Computed values

crystal; symmetry; theory; remark; result; measured
CaZnGe2N4; I-4; r2SCAN shifted to the HSE06 gap; -; "long-wavelength index of refraction 2.27; ε_inf 5.15; index of refraction n for 589 nm light 2.35; Δn (long-wavelength limit) 0.046; birefringence at a wavelength of 589 nm 0.040; Abbe number V_d 20"; -
C17H14N2O3; P-1; r2SCAN+rVV10; -; "hole effective mass m_h* at 2° from [010] 2.9 m₀; m_h at 18° to the (001) plane normal 28 m₀"; -
KTlUBr6; P-31c; r2SCAN+U; -; net magnetization 0.064 T; -
Ca3Ag4Al2; C2/m; r²SCAN; metallic, and in good metals electrons carry most of the heat; "bulk/shear modulus ratio 2.46; compressional wave velocity 4.07 km/s; shear wave velocity 2.09 km/s; Debye velocity 2.34 km/s; Debye temperature 245 K; minimum lattice thermal conductivity 0.57 W m⁻¹ K⁻¹"; -
Ti4InAlN2; P-6m2; r²SCAN; -; "optical dielectric constant (real part, 633 nm) 6.4; ε″(633 nm) 20"; -
PbCrTeO6; C2; r²SCAN; -; "computed direct gap E_g^dir 0.85 eV; bandgap calculated with spin–orbit coupling (SOC) 0.68 eV"; -
C5H7Cl2N5O; Pnma; r2SCAN+rVV10; -; "energy above hull (E_hull) 97 meV atom⁻¹; cohesive energy per atom 4.61 eV atom⁻¹; density ρ 1.75 g cm⁻³"; -
Y3Ru8B6; Fmmm; r²SCAN; -; "mean Bader atomic volume of yttrium 14.3 Å³; mean Bader atomic volume of ruthenium 16.5 Å³; mean Bader atomic volume of boron 8.8 Å³"; -
Y6SiTe3S2; C2/m; r2SCAN+rVV10; -; "Y 4d PDOS per atom integrated over occupied states 2.1; Si 3p PDOS per atom integrated over occupied states 3.2; occupied Si 3p band center relative to the Fermi level -2.22 eV; Te 5s PDOS per atom integrated over occupied states 1.6; occupied Te 5s band center relative to the Fermi level -12.44 eV; Te 5p PDOS per atom integrated over occupied states 4.6"; -
Sc2SnP; R-3m; r²SCAN; -; computed E_gap 0.00 eV; -
tetraarsenic pentasulfide; P21/m; r2SCAN+rVV10; -; effective mass of electrons 0.66 m₀; -
Ba2Zn5Ga3; P-4m2; r²SCAN; -; V/N 21.9 Å³ per atom; -
PaCu4Ag; F-43m; HSE06; -; computed E_gap 0.60 eV; -
ZrMoGa; Imma; r²SCAN; -; heat of formation -0.39 eV atom⁻¹; -
Gd2GeCl2; P-3m1; r2SCAN+rVV10; -; "mean atoms-in-molecules (AIM) charge on Gd 1.74 e; mean atoms-in-molecules (AIM) charge on Ge -1.91 e; mean atoms-in-molecules (AIM) charge on Cl -0.78 e"; -
digallium tritelluride; Imm2; HSE06; -; "computed direct gap E_g^dir 1.18 eV; bandgap calculated with spin–orbit coupling (SOC) 0.93 eV; computed smallest same-k valence-to-conduction gap with SOC 1.06 eV"; Ga2Te3 (sphalerite, F-43m): band gap = 1.35 eV (298 K)